{"compound": "decomposition SiH₂I* → SiHI* + H* over MnP-structured RhSi (011), Si termination, axes b < a < c", "method": "RPBE//rev-vdW-DF2", "remark": "not checked against measurements", "ΔE of reaction with adsorbates at infinite separation [eV]": -0.09}
{"compound": "bare Pnma-NiSi(010) (shortest cell edge along b)", "system": "C atom (bonded to 3 H and C) of intact adsorbed EtSH, surface coverage 0.89 nm⁻²", "method": "RPBE ΔSCF on r2SCAN+rVV10 geometries", "remark": "not checked against measurements; the thin slab distorts; the surface is metastable, as it has a lower form; at best metastable, as a reacted form is lower; the hole is probably overscreened in this small cell", "core-level C 1s binding-energy shift (relative to C bonded to 3 H and C in gaseous EtSH, after adding the adsorbate-free surface's work function) [eV]": -1.14}
{"compound": "BaZnPb", "space_group": "P63/mmc", "system": "r2SCAN structure", "method": "LAK", "ballistic conductance per unit area across the (0001) plane [×10¹⁵ S/m²]": 0.0333, "ballistic conductance per unit area across the (101̄0) plane [×10¹⁵ S/m²]": 0.0611, "ballistic conductance per unit area across the (112̄0) plane [×10¹⁵ S/m²]": 0.0617, "ballistic conductance per unit area across the (101̄1) plane [×10¹⁵ S/m²]": 0.0584}
{"compound": "the aqueous cleavage of the Si-O bond of Si(CH3)3-OSi(OH)3 (a cluster model of a silylated oxide or low-k film) by two HF", "system": "3 further explicit waters, etchant at 1 mol/L, its parts already together, direct path with no adduct", "method": "ωB97M-V/SMD//B3LYP-D4", "remark": "this method missed its lab check", "activation free energy at 25 °C (largest rise from the reactants or any earlier minimum) [kJ/mol]": 90.9, "decadic logarithm of the Eyring–Polanyi rate per bond in s⁻¹ at 25 °C with the pre-formed etchant complex at 1 mol dm⁻³": -3.1}
{"compound": "gaseous TiCl3(NH2)", "system": "name: amidotrichlorotitanium", "method": "ωB97M-V without VV10//ωB97X-D3(BJ)", "remark": "not checked against measurements", "electronic contribution to the mean static polarizability [Å³]": 13.3}
{"compound": "bare Cu(111)", "system": "surface Cu atom (bonded to H and 9 Cu, and to Al of the adsorbate; 0.1 Å above the adsorbate-free surface's top heavy atom) beside intact adsorbed AlHMe2, coverage 1.14 per nm²", "method": "r2SCAN on r2SCAN+rVV10 geometries", "ground-state Bader charge of Cu [e]": -0.09, "net Bader charge of the core-ionized copper atom, core-hole charge included [e]": 0.45}
{"compound": "amorphous In-Ga-Zn oxide (In:Ga:Zn = 4:2:3)", "system": "O atom (bonded to 1 In, 2 Ga and 1 Zn; 2.31 Å from the defect) at interstitial H (charge -1; as H on metal; nearest metals Ga at 1.8 Å, In at 1.8 Å, Zn at 2.5 Å, In at 2.8 Å and Ga at 2.8 Å)", "method": "HSE06 on r2SCAN geometries", "remark": "such values missed their lab check; a learned potential made the glass; usually not the lowest form at this charge", "¹⁷O NMR quadrupolar coupling parameter C_Q [MHz]": -2.31}
{"compound": "hexagonal ZrB₂ (zirconium boride)", "space_group": "P6/mmm", "system": "γ-line for a rigid shift of 1/3[112̄0] on the (0001) plane, d = 1.78 Å between the atomic planes on either side of the cut", "method": "r2SCAN", "remark": "not checked against measurements", "unstable stacking energy, atoms relaxed only perpendicular to the fault plane [mJ/m²]": 3431, "fractional slip displacement at the energy maximum, relaxed only along the plane normal": 0.5, "peak restoring shear stress from the GSFE curve, normal-only relaxation [GPa]": 38.25}
{"compound": "underdense amorphous InGaZnO₄ of density 5.53 g/cm³", "system": "O atom (bonded to 1 In and 2 Ga; 3.67 Å from the defect) at interstitial H (charge -1; as a hydroxyl; nearest metals Ga at 2.4 Å, Ga at 2.5 Å, Zn at 2.5 Å, Zn at 2.7 Å and In at 2.9 Å)", "method": "HSE06 on r2SCAN geometries", "remark": "such values missed their lab check; a learned potential made the glass; metals trap two of the electrons, and in HSE06 such forms are almost never as stable as charge +1; includes a lasting rearrangement of the glass", "¹⁷O NMR quadrupolar coupling parameter C_Q [MHz]": 5.75}
{"compound": "one vanadium atom on free-standing monolayer 1H-MoS₂ with a vacancy of one molybdenum and three of its sulfur neighbours (cut from the upper face)", "method": "rev-vdW-DF2 on r2SCAN+rVV10 geometries", "remark": "the same calculation in r2SCAN+rVV10 missed its lab check", "binding energy at the most stable site, relative to the free atom (positive = bound) [eV]": 6.94, "energy at the global minimum site vs. adatom on the pristine sheet [eV]": -4.29}
{"compound": "gas-phase ion-pair formation e⁻ + GaEt → Ga⁺ + C2H5⁻ + e⁻", "method": "ωB97M-V//ωB97X-D3(BJ)", "remark": "not checked against measurements", "reaction threshold energy from thermochemistry at 0 K [eV]": 8.55}
{"compound": "O at the Σ3(111)[11̄0] symmetric tilt CTB of fcc Rh", "system": "at interstitial sites, 3.2 atoms nm⁻² of solute", "method": "LAK + Landauer transport", "remark": "the same calculation in r2SCAN missed its lab check on pure metals' clean boundaries; the solute hardly binds there; the solute's site lies off the boundary plane; may not be converged", "excess specific resistance relative to the clean boundary [fΩ m²]": 0.226, "resistance–area product (RA) [fΩ m²]": 0.293, "average electron reflection coefficient [%]": 39.6, "G/A (Landauer) [×10¹⁵ S/m²]": 1.351}